First-principles data

According to r²SCAN+rVV10, a shorted capacitor of polar (Pca21) Hf0.5Zr0.5O2 (001) between W(110) electrodes (8 cation planes thick, ordered alloy, bcc W strained to fit the film, abrupt single-domain model, polarization counted from cubic fluorite, with Hf in place of all the outermost cations at its top interface, polarized away from the top interface, at the interface that the polarization points away from) (remark: not checked against measurements) has a 2D density of O(film)···W(electrode) close contacts of 18.9 per nm², a smallest interatomic separation between film-side O and electrode-side W of 2.06 Å, an average O(film)–W(electrode) contact distance of 2.18 Å, a 2D density of Hf(film)···W(electrode) close contacts of 27.8 per nm², a smallest interatomic separation between film-side Hf and electrode-side W of 2.93 Å and an average Hf(film)–W(electrode) contact distance of 3.44 Å.